Calculated properties

amorphous In-Ga-Zn-O (In:Ga:Zn = 3:2:1), Ga atom (neighbours O at 1.82, 1.83, 1.84 and 1.93 Å; nearest metal In at 3.10 Å; 2.08 Å from the defect) at an O vacancy (charge +2; the missing O was bonded to 1 In, 1 Ga and 1 Zn; nearest metals Ga at 2.1 Å, Zn at 2.1 Å, In at 2.2 Å, Ga at 3.1 Å and Ga at 3.3 Å) by HSE06 on r²SCAN geometries (remark: such values missed their lab check; a learned potential made the glass) -> quadrupole coupling C_Q of ⁷¹Ga 29.7 MHz, field-gradient asymmetry η 0.07
Cl(ads) on CoSi2(111) (Si termination, H precoverage 10.8 nm⁻²), 1.12 nm² surface supercell by rev-vdW-DF2 -> shortest bond from adsorbate Cl to surface Si 2.12 Å
ordered Hf0.5Zr0.5O2 [Pc], Y-on-Zr substitution neighboring a F-on-O substitution, atomically ordered alloy, global-minimum geometry for each charge state q by HSE (remark: not checked against measurements) -> lowest principal value of the elastic dipole (positive if it expands the crystal) (charge -2, Fermi level at the valence band top) 5.9 eV, middle principal value of the elastic dipole (positive if it expands the crystal) (charge -2, Fermi level at the valence band top) 14.6 eV, highest principal value of the elastic dipole (positive if it expands the crystal) (charge -2, Fermi level at the valence band top) 22.0 eV
gallium(III) nitride, Ga monovacancy neighboring a Be-on-Ga substitution, charge -1, spin 3/2, about C1 symmetry, nucleus: Be with 4 N at 1.76 to 1.82 Å, part of the defect, 1.76 Å from the atom with the most spin by DD-PBE0 on HSE06 geometries -> isotropic ⁹Be hyperfine coupling a 1.42 MHz, axial ⁹Be hyperfine coupling b (A∥ = a + 2b) -0.38 MHz, quadrupole coupling eQVzz/h of ⁹Be -0.14 MHz, net spin on the atom (in its Voronoi cell) -0.004 electrons
Ta [Im-3m], Fe on Ta's site at the top of the slip by 1/2[1-11] on (110) by r²SCAN (remark: not checked against measurements) -> segregation energy (on the site nearest the fault plane, negative if bound) -0.022 eV, change in the fault energy per 1% of sites (estimated for a dilute random solution) 1.3 mJ/m²
amorphous In-Ga-Zn oxide (In:Ga:Zn = 4:1:1), O atom (neighbours In at 2.12 Å (which has 6 O), In at 2.16 Å (6 O), In at 2.17 Å (6 O), In at 2.26 Å (5 O)), defect-free, quenched sample 5 by HSE06 ΔSCF on r²SCAN geometries (remark: not checked against measurements; a learned potential made the glass) -> core-level O 1s binding-energy shift (relative to its element's mean in the defect-free film) 0.11 eV
amorphous In-Ga oxide (In:Ga = 1:2), O atom (bonded to 2 In and 1 Ga; 2.65 Å from the defect) at an O vacancy holding one H (charge -1; as H on metal; the missing O was bonded to 1 In and 3 Ga; nearest metals Ga at 1.4 Å, Ga at 2.0 Å, Ga at 2.3 Å, In at 3.1 Å and Ga at 3.3 Å) by r²SCAN (remark: not checked against measurements; a learned potential made the glass; metals trap two of the electrons, and in HSE06 such forms are almost never as stable as charge +1; without the cell's charged background, about 0.2 eV higher per unit of positive charge; with the core hole its sign may differ) -> initial-state O 1s binding-energy shift (relative to its element's mean in the defect-free film) -0.23 eV, initial-state O 1s binding-energy shift (relative to the same atom without the defect) 0.19 eV
a shorted capacitor of polar (Pca21) Hf0.5Zr0.5O2 (001) between Mo(110) electrodes, 8 cation planes thick, ordered alloy, bcc Mo strained to fit the film, abrupt single-domain model, polarization counted from cubic fluorite, polarized from bottom to top, with one added O atom between cation planes 3 and 4 from the bottom, one per 79 Å², neutral cell by r²SCAN+rVV10 (remark: not checked against measurements) -> formation energy of the added O (relative to O2 at 0 K, uncorrected) 1.37 eV, number of electrons that the defect gives the bottom electrode's own atoms (Bader) 0.00, number of electrons that the defect gives the top electrode's own atoms (Bader) 0.00, Bader charge of the added O -0.72 e